DFT results

Compound	System	Functional	Remark	Result
gaseous CrO2(OH)	name: hydroxodioxochromium	PBE0-D3(BJ)//ωB97X-D3(BJ)	not checked against measurements; the double hybrid and the other functionals disagree	VIE 10.73 eV; IE_ad 10.36 eV; VEA 2.08 eV; adiabatic EA 2.68 eV
gaseous nPrNH2	name: propylamine	B2GP-PLYP-D3(BJ)//ωB97X-D3(BJ)	-	VIE 9.32 eV; IE_ad 8.61 eV
gaseous ZrCl3(O2CH)	name: trichloro(formato)zirconium	ωB97M-V//ωB97X-D3(BJ)	not checked against measurements	VIE 11.56 eV; IE_ad 10.57 eV; VEA 1.04 eV; adiabatic EA 1.53 eV; vertical detachment energy of the anion 2.02 eV
gaseous TaOBr	name: bromooxotantalum	B2GP-PLYP-D3(BJ)//ωB97X-D3(BJ)	not checked against measurements; a ground state's spin is unsure	VIE 7.95 eV; IE_ad 7.72 eV; VEA 1.75 eV; adiabatic EA 1.86 eV